Crystal, Symmetry, System, Functional, Result
monoclinic IrCoSi2(100), No. 4, 13.7 Å slab, PBEsol, average nearest-neighbour interatomic distance 2.327 angstrom; distance between the top and bottom atomic planes of the slab 12.66 angstrom; shortest nearest-neighbor distance 2.261 angstrom
orthorhombic CoNiCu(100), No. 44, 3.7 Å slab, PBEsol, average nearest-neighbour interatomic distance 2.334 angstrom; distance between the top and bottom atomic planes of the slab 2.471 angstrom; shortest nearest-neighbor distance 2.145 angstrom
MnP-type palladium monosilicide(010), -, 6.9 Å slab, PBE, average nearest-neighbour interatomic distance 2.396 angstrom; distance between the top and bottom atomic planes of the slab 4.920 angstrom; shortest nearest-neighbor distance 2.372 angstrom
CdI2-type hafnium disulfide, -, "2D sheet, 3 monolayers", PBE+D3(BJ), average nearest-neighbour interatomic distance 2.537 angstrom; separation of the outermost nuclei along the surface normal 14.46 angstrom; mean layer spacing 5.773 angstrom
monoclinic Hf5NbN6(100), No. 12, 9.5 Å slab, PBEsol, average nearest-neighbour interatomic distance 2.160 angstrom; distance between the top and bottom atomic planes of the slab 7.748 angstrom; shortest nearest-neighbor distance 2.102 angstrom
CdCl2-type NiCl2, R-3m, "sheet, 1 layer", PBE+D3(BJ), average nearest-neighbour interatomic distance 2.389 angstrom; separation of the outermost nuclei along the surface normal 2.631 angstrom; unit-cell parameter a 3.454 angstrom
Co3B, Pnma, "(001) surface, 8.7 Å film", PBEsol, average nearest-neighbour interatomic distance 1.970 angstrom; distance between the top and bottom atomic planes of the slab 7.579 angstrom; shortest nearest-neighbor distance 1.911 angstrom
cubic barium(111), No. 225, 3.6 Å slab, r²SCAN, average nearest-neighbour interatomic distance 4.562 angstrom; distance between the top and bottom atomic planes of the slab 0.000 angstrom; shortest nearest-neighbor distance 4.562 angstrom
hexagonal MgCdZnTe3(10-10), No. 186, 7.7 Å slab, PBEsol, average nearest-neighbour interatomic distance 2.675 angstrom; distance between the top and bottom atomic planes of the slab 5.906 angstrom; shortest nearest-neighbor distance 2.527 angstrom
orthorhombic MnCoB2(100), No. 31, 7.5 Å slab, PBEsol, average nearest-neighbour interatomic distance 1.929 angstrom; distance between the top and bottom atomic planes of the slab 6.084 angstrom; shortest nearest-neighbor distance 1.777 angstrom
orthorhombic TiSiGe(100), No. 43, 3.7 Å slab, PBEsol, average nearest-neighbour interatomic distance 2.486 angstrom; distance between the top and bottom atomic planes of the slab 2.785 angstrom; shortest nearest-neighbor distance 2.457 angstrom
orthorhombic Ti3MoCo2(110), No. 42, 6.4 Å slab, PBE, average nearest-neighbour interatomic distance 2.422 angstrom; distance between the top and bottom atomic planes of the slab 5.269 angstrom; shortest nearest-neighbor distance 2.300 angstrom